Computed values

| compound | space group | measured | theory | remark | result |
|---|---|---|---|---|---|
| NaCl-type ytterbium(II) sulfide | - | zone-centre TO phonon 199 cm⁻¹ (IR) | HSE06+D3 | - | transverse optical phonon frequency at the Γ point 209 1/cm |
| cubic cadmium(II) fluoride | - | zone-centre TO phonon 200 cm⁻¹ (fluorite, far-IR reflectance) | revPBE | - | transverse optical phonon frequency at the Γ point 174 1/cm |
| monoclinic zinc tungsten oxide | - | - | BLYP | the highest polar mode's | transverse optical phonon frequency at the Γ point 807 1/cm |
| bismuth telluride iodide | P3m1, no. 156 | - | PBE+D3 | the highest polar mode's | transverse optical phonon frequency at the Γ point 151 1/cm |
| xenotime holmium orthophosphate | - | - | GGA-PBEsol | the highest polar mode's | transverse optical phonon frequency at the Γ point 1040 1/cm |
| zinc-blende mercuric selenide | - | zone-centre TO phonon 130 cm⁻¹ (zinc blende, 298 K, resonance Raman scattering) | optB88-vdW | - | transverse optical phonon frequency at the Γ point 115 1/cm |
| tetragonal Na3SbS4 | P-421c | - | RPBE | the highest polar mode's | transverse optical phonon frequency at the Γ point 369 1/cm |
| B1 potassium fluoride | - | zone-centre TO phonon 191 cm⁻¹ (table mostly at 300 K) | GGA-PBE | - | transverse optical phonon frequency at the Γ point 165 1/cm |
| rock-salt cobalt monoxide | Fm3̄m, no. 225 | zone-centre TO phonon 349 cm⁻¹ (infrared) | optB86b-vdW | the mean of the levels into which its lower symmetry splits it | transverse optical phonon frequency at the Γ point 364 1/cm |
| lithium trivanadate | P2₁/m, no. 11 | - | RPBE | the highest polar mode's | transverse optical phonon frequency at the Γ point 1003 1/cm |
| monoclinic gallium sesquisulfide | Cc, no. 9 | Ga2S3 (γ, F-43m): zone-centre TO phonon 9.45 THz (298 K, infrared reflectivity) | r²SCAN0 | the highest polar mode's | transverse optical phonon frequency at the Γ point 421 1/cm |
| lithium yttrium fluoride | I4₁/a, no. 88 | - | PBE0 | the highest polar mode's | transverse optical phonon frequency at the Γ point 426 1/cm |
| cubic perovskite BZO | - | - | optB86b-vdW | the highest polar mode's | transverse optical phonon frequency at the Γ point 502 1/cm |
| rutile manganese difluoride | - | - | revPBE+D3 | D3 may have made this false; the highest polar mode's | transverse optical phonon frequency at the Γ point 337 1/cm |
| palmierite-type barium orthovanadate | - | - | HSEsol | the highest polar mode's | transverse optical phonon frequency at the Γ point 912 1/cm |
| zinc-blende boron monophosphide | - | zone-centre TO phonon 24.6 THz | r²SCAN0 | - | transverse optical phonon frequency at the Γ point 853 1/cm |
| orthorhombic Sb2Se3 | Pnma | - | revPBE | it relaxed far from the starting structure; the highest polar mode's | transverse optical phonon frequency at the Γ point 228 1/cm |
| tetragonal BiOI | P4/nmm | - | GGA-PBEsol | the highest polar mode's | transverse optical phonon frequency at the Γ point 437 1/cm |
| PbF2 | Fm-3m | zone-centre TO phonon 102 cm⁻¹ (fluorite, 298 K) | BEEF-vdW | - | transverse optical phonon frequency at the Γ point 91.2 1/cm |
| wurtzite CdSe | P63mc | zone-centre TO phonon 166 cm⁻¹ (wurtzite, A1 (E parallel to c)) | r²SCAN+rVV10 | the highest polar mode's | transverse optical phonon frequency at the Γ point 169 1/cm |
| NaCl-type lithium hydride | - | zone-centre TO phonon 584 cm⁻¹ (table mostly at 300 K) | GGA-PBEsol | - | transverse optical phonon frequency at the Γ point 621 1/cm |
| alpha-Sn | Fd-3m | zone-centre TO phonon 5.973 THz, or 199.2 cm⁻¹ (α (diamond)), zone-centre LO phonon 197 cm⁻¹ (α, 300 K) | GGA-PBEsol | - | transverse optical phonon frequency at the Γ point 180 1/cm; longitudinal-optical (LO) phonon frequency at the Brillouin zone center 180 1/cm |
| zinc-blende GaAs | F-43m | zone-centre TO phonon 8.1 THz (zincblende, 300 K) | vdW-DF3-opt2 | - | transverse optical phonon frequency at the Γ point 256 1/cm |
| CsCl-type caesium bromide | - | zone-centre TO phonon 76 cm⁻¹ (CsCl structure, 80 K, inelastic neutron scattering) | LAK | - | transverse optical phonon frequency at the Γ point 75.6 1/cm |